First-principles data

2×1 reconstruction of the clean Si(001) surface, reaction GeH4(g) → GeH3* + H* (dissociative adsorption) at facing atoms of two dimer rows (bare Si and bare Si), in-plane supercell area 2.36 nm²; transition-state theory on rev-vdW-DF2//r2SCAN+rVV10 (remark: r2SCAN+rVV10 missed its lab check on barriers; a state with two lone dangling bonds may have a lower, spin-polarized form); log10 of the number of barrier crossings per second per free site from the gas at 1 Torr, 600 °C 4.3; log10 of the number of barrier crossings per second per free site from the gas at 1 Torr, 800 °C 4.0; log10 of the number of barrier crossings per second per free site from the gas at 1 Torr, 1000 °C 3.9
romarchite (SnO), Cl_O defect; HSE06 + a hydrogenic model with r2SCAN's band mass (remark: an unsure finite-size correction; this method missed its lab check); (+1/0) level relative to the valence band maximum 0.33 eV; (+1/0) level's depth below the conduction band minimum 0.01 eV
Hf-O bond breaking by HCl(aq) in HfO₂ modeled as a Hf(OH)₃-OHf(OH)₃ cluster, 3 additional explicit water molecules, 1 M preassociated etchant, incoming ligand binds to the metal first; LC-ωPBE-D3(BJ)/SMD//B3LYP-D4 (remark: this method missed its lab check; the change with temperature is unreliable; the metal has fewer neighbors than in many solids, so may react far more easily than its film; the metal may hold too few waters; ωB97M-V's barriers on metals are below measured ones; forms with a further bridge, which can be much lower, were left out); log10 of the pseudo-first-order Eyring rate constant per bond in s⁻¹ at 80 °C and 1 mol/L preassociated etchant 4.3
the (10-11)[1-210] symmetric tilt grain boundary in hcp Zr; PBEsol (remark: the same calculation in r2SCAN missed its lab check; sensitive to the k-points); γGB 0.091 J/m^2
Cu/1H-MoS₂ free-standing monolayer with a four-S vacancy cluster made of two adjacent empty columns (one Cu atom), adsorbed state, 77-atom supercell of the sheet; r2SCAN+rVV10; HOMO energy referenced to vacuum at the atom-bearing face -5.54 eV; bottom empty electronic level, measured from the vacuum level on the side where the atom sits -5.05 eV
amorphous SiO₂ with an OH coverage of 4.1 nm⁻², etch step (*O)3Si(OH) + SF4(g) → (*O)3SiF + SF3(OH)(g) (SF4 replacing OH), one Si at the site coordinated before the step to O at 1.59, 1.61, 1.64 and 1.65 Å, 1.45 nm² simulation cell; rev-vdW-DF2//r2SCAN+rVV10 (remark: not checked against measurements; a better way to the gas may need less; one patch of a glass that a learned potential made; one site of one small amorphous model; the surface is metastable, as it has a lower form); desorption energy of the product molecule 0.19 eV
gaseous Si(CH2Ph)Cl3, name: (benzyl)trichlorosilane; r2SCAN-D4//ωB97X-D3(BJ) (remark: this method's mean absolute error is over its lab check's limit); adiabatic electron affinity 0.61 eV
gas-phase dissociative ionization e⁻ + SbCl2(NHMe) → SbCl2 + NHMe⁺ (rearranged) + 2 e⁻; PBE0-D3(BJ)//ωB97X-D3(BJ) (remark: not checked against measurements); 0 K thermochemical threshold energy 8.63 eV
amorphous InGaZnO4, O atom (bonded to 2 Ga and 1 Zn; 3.39 Å from the defect) at an O vacancy (charge +2; the missing O was bonded to 1 In and 2 Zn; nearest metals In at 2.2 Å, Zn at 2.4 Å, Zn at 2.5 Å, Ga at 2.7 Å and Ga at 2.8 Å); r²SCAN (remark: not checked against measurements; a learned potential made the glass; without the cell's charged background, about 0.2 eV higher per unit of positive charge; with the core hole its sign may differ); initial-state O 1s binding energy relative to the average for oxygen in the defect-free film 0.37 eV; initial-state O 1s core-level binding energy shift relative to the same atom in the defect-free structure 0.42 eV
RhF₂* + H* → RhF* + HF* on Rh(111); rev-vdW-DF2 (remark: this method missed its lab check; the saddle is only one stage's, and another may be higher; DFT didn't follow the whole path); activation energy Ea (reference: reactants adsorbed separately) 0.90 eV
Ca-substituted polar orthorhombic Hf₀.₅Zr₀.₅O₂ with Ca on 3.12% of cation sites and 1.56% of the O sites vacant to compensate it, (001)-oriented film at -2% epitaxial strain, biaxial, one Zr₁₆Hf₁₅CaO₆₃ special quasirandom structure, uniform switching in which polar layers become spacers and vice versa; PBEsol (remark: not checked against measurements); polarization reversal barrier 55.9 meV per formula unit; energy of the switched state referenced to the as-built state, dopants staying on the same sites 23.3 meV per formula unit; ferroelectric polarization Ps along c, half of the total reversal 2P_s 55.5 μC/cm2
O vacancy decorated with 2 H atoms near the amorphous HfO₂/amorphous InGaZn₄O₇ interface, in the amorphous InGaZn₄O₇, 0.9 Å away from interface 2; HISS (remark: one site in one model; a nearby site is lower; a lower state of another sort isn't counted; a lower structure may be missing; the passivant doesn't stay bonded at the defect; not checked against measurements); passivation reaction energy at the midgap Fermi level of amorphous InGaZn₄O₇, chemical potential set by H₂ molecules (negative if exothermic) -3.65 eV
homoepitaxial Mo adatom at a close-packed step of Mo(110), In solute atoms sitting in every other site of the step edge; RPBE (remark: the adatom is metastable, as it's lower once it enters or rearranges the surface; the added element's arrangement is assumed); adatom energy at the step bottom relative to the terrace -0.516 eV
aqueous-phase reaction between SiHF₃ and H₂O forming SiF₃(OH) and H₂, 1 M undissociated species in pure water, implicit solvent only; ωB97M-V/C-PCM//B3LYP-D4 (remark: checked against only a few measurements); reaction free energy at 25 °C -92.8 kJ mol⁻¹
Ti(N(CH3)2)2 adsorbed on Si/Ti-terminated C54-TiSi2(131) (axes a < b < c); optB88-vdW//rev-vdW-DF2 (remark: the same calculation in rev-vdW-DF2 missed its lab check); formation energy (reference phases: Ti(s), CH₄(g), NH₃(g), H₂(g)) -0.30 eV
heavily bismuth-doped 3C-SiC (F-43m, doping concentration 1.8×10²¹ cm⁻³, 3.7% Si-site substitution), neutral dopants in a periodic supercell, undoped r2SCAN lattice parameters, without SOC; r²SCAN (remark: not checked against measurements); Fermi level position above the CBM 0.693 eV